bare Cu(111) versus amorphous TiO2 with 4.1 OH per nm², initial uptake of HfCl4 after the inhibitor pyridine (100 Pa; a full layer wherever it stays), precursor at 10 Pa
functional: transition-state theory on optB88-vdW//r2SCAN+rVV10 (no better than guessing on published processes)
remark: r2SCAN+rVV10 missed its lab check on sticking probabilities; first steps on ideal surfaces, not a film's selectivity; one patch of a glass that a learned potential made; the limits are for a further step that takes 1 s or no time; this approach missed its lab check on selectivity; uptake on Cu(111) is rough; uptake on TiO2 may be too high
lower limit of log10 of the uptake rate on Cu(111) over that on TiO2 (150 °C): -8.1
lower limit of log10 of the uptake rate on Cu(111) over that on TiO2 (250 °C): -9.6
lower limit of log10 of the uptake rate on Cu(111) over that on TiO2 (350 °C): -10.6
upper limit of log10 of the uptake rate on Cu(111) over that on TiO2 (150 °C): 0.0
upper limit of log10 of the uptake rate on Cu(111) over that on TiO2 (250 °C): 0.0
upper limit of log10 of the uptake rate on Cu(111) over that on TiO2 (350 °C): 0.0